{"compound": "free-standing (101) slab of tetragonal (P42/nmc) HfO2 with 6 cation layers", "system": "indexed on a 3.6 × 3.6 × 5.2 Å cell, bare, doped with 2 Lu for Hf and 1 O vacancy per 45 Å² cell, dopants in the middle layers", "method": "LDA on r2SCAN+rVV10 geometries", "remark": "not checked against measurements; includes the doped film's leaving its phase", "solution energy (taking up bixbyite Lu2O3 and giving off monoclinic HfO2) [eV per Lu]": -0.442, "magnitude of the change on doping in the vacuum-level step [eV]": 0.94}
{"compound": "free-standing (101) slab of tetragonal (P42/nmc) ZrO2 with 6 cation layers", "system": "indexed on a 3.6 × 3.6 × 5.2 Å cell, bare, doped with 2 Lu for Zr and 1 O vacancy per 45 Å² cell, dopants in the outermost cation layer", "method": "r2SCAN+rVV10", "remark": "not checked against measurements", "solution energy (taking up bixbyite Lu2O3 and giving off monoclinic ZrO2) [eV per Lu]": -0.365, "change on doping in the vacuum-level step (face near the dopants minus far face) [eV]": -0.30}
{"compound": "free-standing (101) slab of tetragonal (P42/nmc) Hf0.5Zr0.5O2 with 6 cation layers", "system": "indexed on a 3.6 × 3.6 × 5.2 Å cell, Hf and Zr in alternate planes, bare, doped with 2 Lu for Hf and 1 O vacancy per 45 Å² cell, dopants in the middle layers", "method": "r2SCAN+rVV10", "remark": "not checked against measurements; the doped film is only metastable; includes a rearrangement of a face", "solution energy (taking up bixbyite Lu2O3 and giving off monoclinic HfO2) [eV per Lu]": -0.072, "magnitude of the change on doping in the vacuum-level step [eV]": 0.41}